First-principles data

formula  case  functional  remark  result
reaction Al(CH3CH(CH2)CH3)2(hfac)* → Al(CH3CH(CH2)CH3)2* + hfac* on Al/Cu-terminated θ-CuAl2(101)  hfac: hexafluoroacetylacetonate  harmonic transition-state theory on RPBE//rev-vdW-DF2  the surface itself rearranges; DFT didn't follow the whole path  log10 of the site-normalized backward rate constant in s⁻¹ at unit coverages, 300 °C 12.8; log10 of the reactive sticking probability at 300 °C -15.1
*Al(N(CH3)2)3Cl → *Al(N(CH3)2)3 + *Cl on RhAl(110) (Al/Rh termination)  -  harmonic transition-state theory on RPBE//rev-vdW-DF2  -  log10 of the site-normalized backward rate constant in s⁻¹ at unit coverages, 300 °C 0.9
SiI3(a) → SiI2(a) + I(a) on CoSi2(110)-Co/Si  -  harmonic transition-state theory on RPBE//rev-vdW-DF2  an adsorbate has partly split; no saddle, as the path falls straight to the products  log10 of the site-normalized backward rate constant in s⁻¹ at unit coverages, 300 °C 8.5
scission of surface-bound CH3OH into surface-bound CH3 and OH on Ir(111) predosed with O to 9.7 atoms/nm²  1.03 nm² of surface per periodic cell  harmonic transition-state theory on RPBE//rev-vdW-DF2  the layer rearranges into a higher form than its reference, and a lower one may exist; the barrier may be too high, as the path starts above the reactants' lowest state; the search may have missed a lower arrangement of the layer  log10 of the site-normalized backward rate constant in s⁻¹ at unit coverages, 300 °C -1.1
reaction Si3H8* → SiH3SiH2SiH2* + H* on Ni-terminated δ-Ni2Si(100) (axes b < a < c) precovered with 5.7 CO per nm²  1.05 nm² of surface per periodic cell  harmonic transition-state theory on RPBE//rev-vdW-DF2  the layer rearranges into a higher form than its reference, and a lower one may exist  log10 of the site-normalized backward rate constant in s⁻¹ at unit coverages, 300 °C 10.8; log10 of the probability of reaction per impinging gas molecule at 300 °C, provided the layer does not block it -4.8
reaction HI* → H* + I* on Ru(0001) precovered with 2.5 acac per nm²  1.59 nm² cell, acac: acetylacetonate  harmonic transition-state theory on rev-vdW-DF2  this method missed its lab check on clean surfaces' barriers; the layer rearranges into a higher form than its reference, and a lower one may exist; a lower path, on which other bonds change too, may exist; the saddle is mainly another motion than the bond's breaking  log10 of the site-normalized backward rate constant in s⁻¹ at unit coverages, 300 °C -11.6
SiH2Cl2(a) → SiH2Cl(a) + Cl(a) on Si-terminated t-WSi2(112) predosed to a coverage of 6.4 Br atoms/nm²  1.24 nm² of surface per periodic cell  harmonic transition-state theory on rev-vdW-DF2  this method missed its lab check on clean surfaces' barriers; the surface itself rearranges; the layer rearranges into a higher form than its reference, and a lower one may exist; the layer has a lower arrangement that the search missed  log10 of the site-normalized backward rate constant in s⁻¹ at unit coverages, 300 °C -3.5
reaction MoCp(CO)2* → MoCp(CO)* + CO* on Mo(111)  -  harmonic transition-state theory on optB88-vdW//rev-vdW-DF2  the same calculation in rev-vdW-DF2 missed its lab check on barriers; an adsorbate's ring lies on the surface, and has nearly left its metal; the saddle has no imaginary mode on a rigid slab  log10 of the site-normalized backward rate constant in s⁻¹ at unit coverages, 300 °C 8.7
adsorbed Si3H8 + adsorbed I → adsorbed SiH3SiH2SiH2 + adsorbed HI on Si-terminated Mo5Si3(110)  -  harmonic transition-state theory on RPBE//rev-vdW-DF2  a bond is so stretched that an adsorbate may be little more than its pieces; only an estimate, as no saddle converged; a reactant or product has no intact minimum  log10 of the site-normalized backward rate constant in s⁻¹ at unit coverages, 300 °C 11.8
CH2CC* → CH2* + C2* on Si/Ti-terminated Ti5Si3(0001)  -  harmonic transition-state theory on r2SCAN+rVV10//rev-vdW-DF2  the same calculation in rev-vdW-DF2 missed its lab check on barriers; run without spin, with rev-vdW-DF2's change with spin added; the program warned about an electronic state; an adsorbed atom has sunk below the surface  log10 of the site-normalized backward rate constant in s⁻¹ at unit coverages, 300 °C -13.3
surface reaction Si3H8* → SiH3SiHSiH3* + H* on the (110) face of CsCl-type RuSi with mixed Ru–Si termination and 2.1 preadsorbed C(CH2)3 per nm²  0.97 nm² cell, tmm: trimethylenemethane  harmonic transition-state theory on optB88-vdW//rev-vdW-DF2  the same calculation in rev-vdW-DF2 missed its lab check on clean surfaces' barriers; the surface itself rearranges; a bond is so stretched that an adsorbate may be little more than its pieces; the layer rearranges into a higher form than its reference, and a lower one may exist; the barrier may be far too high, as the path may not begin at the reactant's lowest pose  log10 of the site-normalized backward rate constant in s⁻¹ at unit coverages, 300 °C 7.9
SiH3Cl* → SiH2Cl* + H* step on a CoSi(100) slab with Co/Si termination and 3.2 Me-amd per nm² already adsorbed  1.56 nm² cell, Me-amd: N,N'-dimethylacetamidinate  harmonic transition-state theory on r2SCAN+rVV10//rev-vdW-DF2  the same calculation in rev-vdW-DF2 missed its lab check on clean surfaces' barriers; the layer rearranges into a lower form than its reference; the layer has a lower arrangement that the search missed; the surface itself rearranges; the layer rearranges into a higher form than its reference, and a lower one may exist; the slab's lower magnetic state isn't used  log10 of the site-normalized backward rate constant in s⁻¹ at unit coverages, 300 °C 6.0
decomposition of CHCCHCC* to CHCC* + CHC* on the (110) face of IrAl terminated by both aluminum and iridium and carrying 15.6 Al adatoms per square nanometer  1.02 nm² of surface per periodic cell  harmonic transition-state theory on rev-vdW-DF2  this method missed its lab check on clean surfaces' barriers; the surface itself rearranges; the barrier may be too high, as the path starts above the reactants' lowest state; the products may have a lower form, or attract  log10 of the site-normalized backward rate constant in s⁻¹ at unit coverages, 300 °C 7.4
the reaction SiH3Cl* → SiH2Cl* + H* on Si-terminated C54-TiSi2(111) precovered with 3.7 N(CH3)2 per nm²  1.36 nm² cell  harmonic transition-state theory on r2SCAN+rVV10//rev-vdW-DF2  the same calculation in rev-vdW-DF2 missed its lab check on clean surfaces' barriers; the layer rearranges into a higher form than its reference, and a lower one may exist; no saddle, as the path falls straight to the products  log10 of the site-normalized backward rate constant in s⁻¹ at unit coverages, 300 °C 10.0
H transfer from adsorbed HCOOH to adsorbed acac, giving Hacac* + HCOO*, on Rh(100)  Hacac: acetylacetone (enol), acac: acetylacetonate  harmonic transition-state theory on optB88-vdW//rev-vdW-DF2  the same calculation in rev-vdW-DF2 missed its lab check on barriers  log10 of the site-normalized backward rate constant in s⁻¹ at unit coverages, 300 °C 8.3
SiF3CH3* scission to SiF2CH3* + F* on Si-terminated ZrSi2 (021) (axis convention c < a < b)  -  harmonic transition-state theory on RPBE//rev-vdW-DF2  DFT didn't follow the whole path  log10 of the site-normalized backward rate constant in s⁻¹ at unit coverages, 300 °C 3.3; log10 of the reactive sticking probability at 300 °C -11.9
reaction SiH3CH3* → CH3* + SiH3* on Si-terminated Mo3Si(110) precovered with 7.4 CH3 per nm²  1.35 nm² of surface per periodic cell  harmonic transition-state theory on r2SCAN+rVV10//rev-vdW-DF2  the same calculation in rev-vdW-DF2 missed its lab check on clean surfaces' barriers; the layer rearranges into a lower form than its reference; the layer has a lower arrangement that the search missed; the layer rearranges into a higher form than its reference, and a lower one may exist  log10 of the site-normalized backward rate constant in s⁻¹ at unit coverages, 300 °C 10.4
reaction Ni(EtCp)* + H* → Ni* + EtCpH* on Al-terminated Ni2Al3(10-11)  EtCpH: 1-ethylcyclopentadiene  harmonic transition-state theory on rev-vdW-DF2  this method missed its lab check on barriers; the surface itself rearranges; the saddle is only one stage's, and another may be higher; a lower minimum than the products' lies just after the saddle; DFT didn't follow the whole path  log10 of the site-normalized backward rate constant in s⁻¹ at unit coverages, 300 °C -1.5
reaction SiH3CH3* → CH3* + SiH3* on Si-terminated PtSi(011) (axes b < a < c) precovered with 4.4 PF3 per nm²  1.58 nm² of surface per periodic cell  harmonic transition-state theory on r2SCAN+rVV10//rev-vdW-DF2  the same calculation in rev-vdW-DF2 missed its lab check on clean surfaces' barriers; the layer rearranges into a lower form than its reference; an adsorbed state may be short-lived; counts from the reactant's rearranged layer; the search may have missed a lower arrangement of the layer  log10 of the site-normalized backward rate constant in s⁻¹ at unit coverages, 300 °C -10.0